First-principles data

compound  symmetry  functional  enthalpy of mixing ΔH_mix from the P21/c end members NiCl2 and NiBr2 [meV atom⁻¹]
triclinic Ni4Br5Cl3  P1, no. 1  r2SCAN+rVV10  3.343